Computed values

ordered Tl2Hg0.5Zn2.5Te4 (C2, no. 5); r2SCAN meta-GGA; density: 7.24 g/cm³; energy above competing phases: 43 meV/atom; cohesive energy: 2.32 eV/atom
Ca2AgI5 (C2/m, no. 12); r2SCAN meta-GGA; density: 4.21 g/cm³; energy above competing phases: 13 meV/atom; cohesive energy: 3.13 eV/atom
ordered AgIn0.5Al0.5Te2 (I-4, no. 82); r2SCAN+rVV10; density: 5.66 g/cm³; energy above competing phases: 0 meV/atom; cohesive energy: 3.20 eV/atom
Li3UF6 (P21/m); r2SCAN+U; density: 5.72 g/cm³; energy above competing phases: 42 meV/atom
AgAlSi2As4 (I-4, no. 82); r2SCAN meta-GGA; density: 4.58 g/cm³; energy above competing phases: 52 meV/atom; cohesive energy: 3.58 eV/atom
LiV3B8 (P6/mmm); r2SCAN meta-GGA; density: 4.20 g/cm³; energy above competing phases: 23 meV/atom; cohesive energy: 6.06 eV/atom; states at Fermi level: 0.28 per eV per atom
LaSn6Ru3IrTe6 (R-3); r2SCAN meta-GGA; density: 8.38 g/cm³; energy above competing phases: 44 meV/atom; cohesive energy: 4.21 eV/atom
ordered NaSr0.5Ca0.5HgBi (I-42d, no. 122); r2SCAN+rVV10; density: 7.19 g/cm³; energy above competing phases: 0 meV/atom; cohesive energy: 2.32 eV/atom
Tl2BaSnTe4 (Pnma, no. 62); r2SCAN+rVV10; density: 6.43 g/cm³; energy above competing phases: 76 meV/atom; cohesive energy: 3.24 eV/atom
Rb12Th6Se19 (P-1, no. 2); r2SCAN+rVV10; density: 5.18 g/cm³; energy above competing phases: 34 meV/atom; cohesive energy: 4.43 eV/atom
ordered Hf0.5Ti0.5O2 (C2/c, no. 15); r2SCAN meta-GGA; density: 7.66 g/cm³; energy above competing phases: 6 meV/atom; cohesive energy: 7.29 eV/atom [experiment: Hf0.5Ti0.5O2 (Pbcn): density 7.21 g/cm³]
TbCuS2 (P21/c, no. 14); r2SCAN meta-GGA; density: 6.38 g/cm³; energy above competing phases: -20 meV/atom
Cu37Ga9Si6 (R3m, no. 160); r2SCAN meta-GGA; density: 8.26 g/cm³; energy above competing phases: 28 meV/atom; cohesive energy: 3.87 eV/atom; states at Fermi level: 0.16 per eV per atom
Cs6Rb2HfSnO8 (P21); r2SCAN meta-GGA; density: 5.06 g/cm³; energy above competing phases: -4 meV/atom; cohesive energy: 4.04 eV/atom
PdBi2 (Fm-3m, no. 225); r2SCAN+rVV10; density: 11.22 g/cm³; energy above competing phases: -18 meV/atom; cohesive energy: 3.40 eV/atom; states at Fermi level: 0.34 per eV per atom [experiment: PdBi2 (froodite, C2/m): density 11.5 g/cm³ (synthetic, measured)]
Sr2AuSi3 (P6/mmm, no. 191); r2SCAN meta-GGA; density: 5.36 g/cm³; energy above competing phases: 8 meV/atom; cohesive energy: 4.19 eV/atom; states at Fermi level: 0.24 per eV per atom